Computed values

4H-SiC (P6_3mc), C self-interstitial (C_i), 4H polytype, charge -1, spin 1/2, about Cs symmetry, nucleus: Si with 4 C at 1.78 to 1.90 Å, 1.78 Å from the atom with the most spin, the higher in isotropic coupling's size of 2 such | r2SCAN on HSE06 geometries (remark: the isotropic part lacks core polarization) | isotropic ²⁹Si hyperfine coupling a: 36.7 MHz | axial ²⁹Si hyperfine coupling b (A∥ = a + 2b): 0.92 MHz
c-Si, Be at a substitutional site (Be_Si), charge -1, spin 1/2, about C3v symmetry, nucleus: Si with 4 Si at 2.36 to 2.38 Å, 5.77 Å from the atom with the most spin, mean of 3 alike | PBEsol on HSE06 geometries (remark: probably depends on the cell's size; the isotropic part lacks core polarization) | isotropic ²⁹Si hyperfine coupling a: -8.48 MHz | axial ²⁹Si hyperfine coupling b (A∥ = a + 2b): -3.79 MHz